Calculated properties

Formula  System  Functional  Remark  Result
amorphous gallium-zinc oxide (1:5 Ga:Zn)  Zn atom (neighbours O at 1.86, 1.95, 1.96 and 2.10 Å; nearest metal Zn at 2.62 Å; 2.49 Å from the defect) at interstitial H (charge +1; as a hydroxyl; nearest metals Zn at 2.4 Å, Zn at 2.5 Å, Zn at 2.6 Å, Zn at 2.8 Å and Zn at 2.8 Å)  LAK on r2SCAN geometries  such values missed their lab check; a learned potential made the glass  electric quadrupole interaction constant C_Q(⁶⁷Zn) 26.1 MHz; ηQ 0.52
amorphous indium-zinc oxide (1:2 In:Zn)  Zn atom (bonded to 4 O; 2.74 Å from the defect) at an O vacancy holding two H (charge +2; as one H on metal and a hydroxyl; the missing O was bonded to 2 In and 2 Zn; nearest metals In at 2.1 Å, Zn at 2.1 Å, Zn at 2.4 Å, In at 2.8 Å and Zn at 3.0 Å)  DFT-r2SCAN  such values missed their lab check; a learned potential made the glass  electric quadrupole interaction constant C_Q(⁶⁷Zn) -19.0 MHz; ηQ 0.59
a-InGaZnO (In:Ga:Zn = 1:3:6)  Zn atom (bonded to 4 O; 2.60 Å from the defect) at an O vacancy with one H 2.9 Å away (charge -1; as H on metal; the missing O was bonded to 1 Ga and 3 Zn; the metals nearest to the vacant site are Zn at 1.7 Å, Ga at 1.7 Å, Zn at 1.7 Å, Zn at 2.6 Å and Zn at 2.9 Å)  HSE06 on r2SCAN geometries  such values missed their lab check; a learned potential made the glass; metals trap two of the electrons, and in HSE06 such forms are almost never as stable as charge +1  electric quadrupole interaction constant C_Q(⁶⁷Zn) 27.3 MHz
amorphous In-Zn oxide (In:Zn = 1:5)  Zn atom (bonded to 3 O; to 4 O without the defect; 1.90 Å from the defect) at an O vacancy with one H 2.2 Å away (charge -1; as H on metal; the missing O was bonded to 4 Zn; the metals nearest to the vacant site are Zn at 1.6 Å, Zn at 1.6 Å, Zn at 1.9 Å, Zn at 2.3 Å and Zn at 3.4 Å)  DFT-r2SCAN  such values missed their lab check; a learned potential made the glass; it may ionize in a larger cell; metals trap two of the electrons, and in HSE06 such forms are almost never as stable as charge +1; the sign means little, as η is near 1  electric quadrupole interaction constant C_Q(⁶⁷Zn) 20.6 MHz; ηQ 0.92